First-principles data

Q: What does PBE+D3(BJ) give for ZnAl2SiO6 (space group P-3m1) (at 3 GPa)?
A: The hole mass (harmonic mean over directions) is 1.368 m_e.

Task: estimate the r2SCAN meta-GGA result for lutetium tantalate (LuTaO4) (space group Immm, #71).
Answer: hole mass (harmonic mean over directions) 0.992 m_e and energy relative to the Cmmm order -25.64 meV/atom

Task: estimate the DFT (PBE) result for ε-silver vanadium oxide (space group C2/m, #12) (+3% uniaxial strain along [001], other dimensions held) (remark: doubtful).
Answer: hole mass (harmonic mean over directions) 1.976 m_e

Task: estimate the revPBE result for BeHgS2 (space group P3m1, #156).
Answer: hole mass (harmonic mean over directions) 0.422 m_e